formula & system & functional & remark & Ga 2p XPS binding energy shift vs. the mean over Ga atoms in the defect-free film [eV] \\
\hline
InGaZnO$_{4}$ (amorphous) & Ga atom (neighbours O at 1.83, 1.84 and 1.84 Å; H at 1.71 Å; nearest metal Ga at 3.06 Å; 1.71 Å from the defect) at an O vacancy holding two H (charge +2; as one H on metal and a hydroxyl; the missing O was bonded to 2 Ga and 1 Zn; nearest metals Ga at 1.8 Å, Ga at 1.9 Å, Zn at 2.5 Å, Zn at 3.9 Å and Ga at 3.9 Å) & r2SCAN ΔSCF & not checked against measurements; a learned potential made the glass; without the cell's charged background, about 0.2 eV higher per unit of positive charge & 0.70 \\